First-principles data

When rhombohedral As4BGa2In (R3m, rhombohedral) is calculated with optB88-vdW (remark: doubtful: it includes the strain energy of another functional's geometry), the formation energy is -0.02 eV atom⁻¹.
When rhombohedral BeCd4SSe4 (R3m, rhombohedral) is calculated with DFT-HSE06, the volume is 25.8 Å^3/atom.
We ran DFT-PBEsol on triclinic GaLa3O12Sc4 (P-1, triclinic) and found that its transverse sound velocity vt of the polycrystalline aggregate is 3.021 km/s and its θD from the mean sound velocity is 424.2 K.
When orthorhombic GaPd2Pt (Fmmm, orthorhombic) is calculated with DFT-PBEsol, the intrinsic resistivity at 300 K is 23.6 μΩ-cm.
When tetragonal Ge3Si5Ti2W2 (P4mm, tetragonal) is calculated with DFT-PBEsol, the formation energy is -0.36 eV atom⁻¹.
We ran HSEsol on CsBiN (C2/m) and found that its electronic density of states near the Fermi level (within about 0.4 eV) is 0.419 states/eV per atom.
We ran PET-MAD-S 1.6 (machine-learned potential) on trigonal AlLaSn2 (P-3m1, trigonal) and found that its lowest optical-branch frequency at the BZ center (negative for an imaginary mode) is 40.82 cm^-1.
We ran LAK on trigonal Cd3S2Te2Zn (P3m1, trigonal) (at 6 GPa) and found that its theoretical direct band gap is 0.851 eV.
When NbAuAl (I4mm) is calculated with DFT-r2SCAN, the volumetric mass density is 10.59 g cm⁻³, the mean NN distance is 2.724 angstrom, the unit-cell edge length a is 2.994 angstrom, the c-axis length is 11.08 angstrom and the minimum distance from Au to any other atom is 2.675 angstrom.
When YCuAs (P-6m2) is calculated with optB88-vdW, the electronic density of states near the Fermi level (within about 0.2 eV) is 0.505 states/eV per atom and the mean carrier speed at the Fermi energy is 4.371 10⁵ m/s.
When Ca3Ga2As4 (C2/c) is calculated with MACE-MPA-0 (machine-learned potential), the formation energy is -0.86 eV atom⁻¹.
We ran SevenNet-0 (machine-learned potential) on tetragonal AsCdRb (P4/nmm, tetragonal) and found that its lowest optical-branch frequency at the BZ center (negative for an imaginary mode) is 46.16 cm^-1.
We ran MACE-MPA-0 (machine-learned potential) on orthorhombic IrV5 (Cmmm, orthorhombic) and found that its bulk modulus is 219 GPa.
We ran DFT-HSE06 on cubic Nb3W5 (Im-3m, cubic) (lattice parameters set to V3W5 values) (remark: without LO-TO splitting) and found that its highest phonon wavenumber at q = 0 (without LO–TO splitting) is 326 cm^-1.
We ran DFT-HSE06 on tetragonal AgTi4 (I4/mmm, tetragonal) (under +4.5% shear between [100] and [001]) and found that its lowest optical-branch frequency at the BZ center (negative for an imaginary mode) is 93.31 cm^-1.
We ran WC on rhombohedral LuNaO6Sb2 (R3, rhombohedral) (remark: doubtful: it relaxed to a cell whose proportions differ from the given one's by over 8%) and found that its effective mass of electrons is 0.48 mₑ.
We ran DFT-PBEsol on monoclinic Ca3Ge2O8Sr (Pm, monoclinic) (remark: without LO-TO splitting) and found that its highest phonon wavenumber at q = 0 (without LO–TO splitting) is 659 cm^-1.
We ran SevenNet-l3i5+D3(BJ) (machine-learned potential) on LaAuS3 (P21/m) and found that its G_VRH is 14.17 GPa, its isotropic Young's modulus in the Voigt–Reuss–Hill (VRH) scheme is 39.15 GPa, its maximum zone-centre phonon frequency ω_max of the modelled cell is 373.3 cm^-1, its νH is 0.381, its aggregate compressional wave velocity VP is 3.534 km/s and its transverse sound velocity vt of the polycrystalline aggregate is 1.548 km/s.
When tetragonal AlBO4Zn (I-4, tetragonal) (+1.6% biaxial strain parallel to (001)) is calculated with HSE06+BSE, the binding energy of the first direct exciton is 0.578 eV, the energy of the lowest optically active exciton is 5.673 eV and the refractive index at 589 nm including excitonic effects is 1.784.
We ran DFT-r2SCAN on In3Al3P2Sb4 (P3m1) (on the lattice of Ga3Al3P2Sb4) and found that its lowest optical-branch frequency at the BZ center (negative for an imaginary mode) is 23.26 cm^-1.
We ran DFT-r2SCAN on monoclinic BaCoCuIr (Cm, monoclinic) and found that its electronic density of states near the Fermi level (within about 0.4 eV) is 0.580 states/eV per atom, its spin polarization P close to the Fermi level is -13.58 %, its maximum zone-centre phonon frequency ω_max of the modelled cell is 275.0 cm^-1, its largest on-site spin moment is 1.830 Bohr magnetons and its BaIr2Cu–BaCo2Cu mixing energy (R3m endmembers as reference) is -67.29 meV per atom.
We ran PBEsol+DMFT on trigonal MoNi2P2 (P-3m1, trigonal) and found that its largest long-lived d-shell local moment in the paramagnetic state is 0.204 Bohr magnetons, its maximum instantaneous local moment of a d shell is 1.807 Bohr magnetons and its mass enhancement factor is 1.236.
When monoclinic AlCl6Sc (C2, monoclinic) (lattice parameters set to YAlCl6 values) is calculated with rVV10, the lowest optical-branch frequency at the BZ center (negative for an imaginary mode) is 81.54 cm^-1.
We ran DFT-r2SCAN on tetragonal Cd4PbSe5 (I-4, tetragonal) (remark: doubtful) and found that its reciprocal of the direction-averaged inverse hole effective mass is 1.012 mₑ.
When cubic MgTe (magnesium telluride) (Fm-3m, cubic) is calculated with DFT-PBEsol, the Tr(κL)/3 at 300 K is 5.638 W/m·K and the directionally averaged lattice thermal conductivity at 300 K without isotope scattering is 5.758 W/m·K.
When orthorhombic CuIn3Rh2 (Cmmm, orthorhombic) is calculated with DFT (LDA) (remark: doubtful: it includes the strain energy of another functional's geometry), the formation energy is -0.25 eV atom⁻¹.
When cubic GePdTi (F-43m, cubic) is calculated with optB88-vdW, the theoretical Eg is 0.66 eV.
When monoclinic NbPt2TaZn8 (C2/m, monoclinic) is calculated with DFT-r2SCAN, the formation energy is -0.13 eV atom⁻¹.
We ran DFT-r2SCAN on rhombohedral Br6InKSr2 (R3, rhombohedral) and found that its effective mass of electrons is 0.91 mₑ.
When tetragonal B2FeRhSr (I-4m2, tetragonal) is calculated with DFT-PBEsol, the formation energy is -0.34 eV atom⁻¹.
When monoclinic Si4Sn (C2/m, monoclinic) is calculated with HSEsol, the theoretical Eg is 0.67 eV.
Experiment gives unstrained Co2Si (Pnma) a density of 7.28 g/cm³ (273 K). When Co2Si (Fm-3m) (+1% biaxial strain in the (001) plane) is calculated with DFT-r2SCAN, the volumetric mass density is 6.724 g cm⁻³, the mean NN distance is 2.271 angstrom, the minimum distance from Si to its nearest neighbors is 2.271 angstrom, the longest center-to-vertex distance in the Si coordination polyhedron is 2.271 angstrom and the lattice strain perpendicular to the (001) planes is -0.987 %.